Compound, System, Functional, Remark, Result
amorphous InGaZnO4 (cooled at 3 K/ps), "Ga atom (neighbours O at 1.83, 1.90, 1.95 and 2.05 Å; H at 1.70 Å; nearest metal Zn at 2.90 Å; 1.7 Å from the defect) at interstitial H (charge -1; as H on metal; nearest metals Ga at 1.7 Å, Zn at 1.9 Å, Ga at 2.4 Å, Ga at 2.6 Å and Ga at 3.2 Å)", LAK on r²SCAN geometries, such values missed their lab check; a learned potential made the glass; usually not the lowest form at this charge, NQCC C_Q for Ga-71 10.4 MHz; asymmetry η_Q of the quadrupole coupling tensor 0.68
"SiO2(101) (α-cristobalite, 4.9 single silanols/nm²)", "band of the Si-O stretch of OH bonded to Si (mixed with the bend of OH bonded to Si; motion of the slab's own bonds; 3 modes per cell) at the reacting site before the step O-H* + SiMe2(NMe2)2 → O-SiMe2(NMe2)* + HNMe2, slab model with a cell area of 1.6 nm²", PBEsol, not checked against measurements, I_IR per cell (E ⊥ surface) 270 km/mol